compound & space group & case & functional & remark & result \\
\hline
the gas-phase dissociation GaMe2(NiPr2) → GaMe(NiPr2) + CH3 & - & - & ωB97M-V//ωB97X-D3(BJ) & not checked against measurements & 0 K bond dissociation energy 3.30 eV \\
gas-phase dissociation SnHMe2⁺ → SnHMe + CH3⁺ & - & - & ωB97M-V//ωB97X-D3(BJ) & not checked against measurements & energy change on dissociation at 0 K 4.80 eV \\
amorphous Al3O3N & - & one He atom, at one cell's bottleneck, in a ring of 5 Al, 1 N and 4 O atoms, centred 1.67 Å from the nearest atom of the undisturbed glass, closest contact He to O 2.00 Å & rev-vdW-DF2 on r2SCAN+rVV10 geometries & not checked against measurements; a learned potential made the glass & permeation activation energy E$_{P}$ (maximum along the most favorable pathway through the glass, measured from the free gas) 1.78 eV; migration barrier from the lowest-energy site to the highest saddle point on the most favorable path through the glass 1.64 eV \\
TaLiO$_{3}$ & #161 & LiNbO$_{3}$-type crystal, [01$\bar{1}$$\bar{1}$] shear loading on (01$\bar{1}$2), cell otherwise free to relax & r2SCAN & - & lowest vibrational frequency of a small supercell strained 14% in shear (rigid translations removed, imaginary shown as negative) 3.15 THz \\
HfRhSi & Pnma & r2SCAN structure, axes b < a < c & r2SCAN + SOC & - & ⟨v$_{F}$⟩ 2.81 ×10⁵ m/s \\
perovskite SrTiO$_{3}$ with 2 Ti replaced by Zr in a supercell of 8 formula units & - & one SQS realization, cell and ions fully relaxed at 0 GPa, Cc, axes a$_{pc}$ ≤ b$_{pc}$ ≤ c$_{pc}$ & PBEsol & not checked against measurements & unit-cell edge length a 3.943 Å; b-axis length 3.943 Å; c 3.960 Å; formula-unit volume 61.56 Å³; mean angle subtended at a shared anion by adjacent octahedral cations 164.9 °; maximum angular distortion of the unit cell from 90° 0.2 ° \\
Lu-substituted wurtzite AlN (4.17% cation-site substitution) & - & stress-free, single Al$_{46}$Lu$_{2}$N$_{48}$ special quasirandom structure, lowest-barrier path found without constraints for polarization reversal in 48 formula units & HSE06 on r2SCAN+rVV10 geometries & - & computed E$_{gap}$ (at the transition state) 4.90 eV \\
amorphous InGaZnO4 & - & In atom (with a share of the trapped electrons; neighbours O at 2.15, 2.18, 2.25 and 2.29 Å; nearest metal In at 2.82 Å; 4.57 Å from the defect) at interstitial H (charge -1; as a hydroxyl; nearest metals In at 2.5 Å, In at 2.5 Å, In at 2.6 Å, Zn at 2.9 Å and Ga at 3.1 Å) & r2SCAN & not checked against measurements; a learned potential made the glass; metals trap two of the electrons, and in HSE06 such forms are almost never as stable as charge +1; includes a lasting rearrangement of the glass; without the cell's charged background, about 0.2 eV higher per unit of positive charge; with the core hole its sign may differ & ΔE$_{B}$(In 1s, initial state) with respect to the pristine-film In average 0.31 eV; initial-state In 1s core-level binding energy shift relative to the same atom in the defect-free structure 0.39 eV \\